First-principles data

Task: estimate the r2SCAN+D3(BJ) result for ordered In₀.₅Al₀.₅As (space group #164).
Answer: calculated bandgap 0.00 eV

Q: What does PBEsol give for Fe2PBr (space group R-3m) (at 9 GPa)?
A: The ⟨v_F⟩ is 1.801 10⁵ m/s and the maximum site-projected spin moment is 0.966 μ_B.

Q: What does PBEsol give for lanthanum nickel carbide (LaNiC₂) (space group #38)?
A: The volume is 13.5 A^3/atom.

Q: What does PET-MAD-S 1.6 (machine-learned potential) give for CoPtO₂ delafossite (-2.25% biaxial strain parallel to (0001))?
A: The volume is 9.8 A^3/atom.